Formula	Space group	Method	Result
La2Ir2Si	C2/c, monoclinic	r²SCAN	ħω_p 2.54 eV; RMS Fermi velocity 3.00 ×10⁵ m/s; λ × ρ0 24.2 ×10⁻¹⁶ Ω m²; minimum unscreened plasma frequency 2.20 eV; max. plasma freq. 2.96 eV; ρλ product along the best axis 18.4 ×10⁻¹⁶ Ω m²
Pt7InSi2	I4/mmm, tetragonal	r²SCAN	ħω_p 4.43 eV; RMS Fermi velocity 6.47 ×10⁵ m/s; λ × ρ0 17.5 ×10⁻¹⁶ Ω m²; minimum unscreened plasma frequency 4.26 eV; max. plasma freq. 4.76 eV; ρλ product along the best axis 14.1 ×10⁻¹⁶ Ω m²
Y2ZrN3	I4/mmm, tetragonal	r²SCAN	ħω_p 5.20 eV; RMS Fermi velocity 8.78 ×10⁵ m/s; λ × ρ0 16.2 ×10⁻¹⁶ Ω m²; minimum unscreened plasma frequency 4.99 eV; max. plasma freq. 5.30 eV; ρλ product along the best axis 15.4 ×10⁻¹⁶ Ω m²
CeAm2O4	Pbam, orthorhombic	r2SCAN+U	ħω_p 0.66 eV; RMS Fermi velocity 0.46 ×10⁵ m/s; λ × ρ0 65.5 ×10⁻¹⁶ Ω m²; minimum unscreened plasma frequency 0.62 eV; max. plasma freq. 0.72 eV; ρλ product along the best axis 56.8 ×10⁻¹⁶ Ω m²
LaCu5Al7	Imm2, orthorhombic	r²SCAN	ħω_p 4.64 eV; RMS Fermi velocity 7.14 ×10⁵ m/s; λ × ρ0 17.2 ×10⁻¹⁶ Ω m²; minimum unscreened plasma frequency 4.16 eV; max. plasma freq. 5.30 eV; ρλ product along the best axis 13.2 ×10⁻¹⁶ Ω m²
Cs2MnRhH6	P-3m1, trigonal	r²SCAN	ħω_p 0.59 eV; RMS Fermi velocity 1.28 ×10⁵ m/s; λ × ρ0 209 ×10⁻¹⁶ Ω m²; minimum unscreened plasma frequency 0.46 eV; max. plasma freq. 0.79 eV; ρλ product along the best axis 137 ×10⁻¹⁶ Ω m²
CrZr3S6	R-3	r²SCAN	ħω_p 2.16 eV; RMS Fermi velocity 3.70 ×10⁵ m/s; λ × ρ0 40.3 ×10⁻¹⁶ Ω m²; minimum unscreened plasma frequency 0.66 eV; max. plasma freq. 2.60 eV; ρλ product along the best axis 27.8 ×10⁻¹⁶ Ω m²
Ti3IrAl2N	Fd-3m, cubic	r²SCAN	ħω_p 2.30 eV; RMS Fermi velocity 2.43 ×10⁵ m/s; λ × ρ0 24.9 ×10⁻¹⁶ Ω m²